r²SCAN+U+rVV10 shifted to the HSE06 gap gives monoclinic MnAlCl6 (No. 5) a static index of refraction (electronic only) of 2.01, an ion-clamped dielectric constant of 4.05, a n(589 nm) of 2.14, a Δn (long-wavelength limit) of 0.229, a birefringence at 589 nm of 0.392 and a threshold energy for direct absorption of 1 per micrometer of 1.56 eV. r²SCAN+rVV10 shifted to the HSE06 gap predicts that (NH4)2PO2NH2S (P-1) has a static index of refraction (electronic only) of 1.66, an ion-clamped dielectric constant of 2.75, a n(589 nm) of 1.68, a Δn (long-wavelength limit) of 0.083, a birefringence at 589 nm of 0.092 and an Abbe number of 44. r²SCAN+rVV10 shifted to the HSE06 gap predicts that C9H12N2O5 (P21) has a static index of refraction (electronic only) of 1.67, an ion-clamped dielectric constant of 2.80, a n(589 nm) of 1.69, a Δn (long-wavelength limit) of 0.182, a birefringence at 589 nm of 0.196 and an Abbe number of 50. r²SCAN shifted to the HSE06 gap predicts that tetragonal Hg4CdF10 (No. 87) has a static index of refraction (electronic only) of 1.73, an ion-clamped dielectric constant of 3.01, a n(589 nm) of 1.77, a Δn (long-wavelength limit) of 0.000, a birefringence at 589 nm of 0.000 and an Abbe number of 32.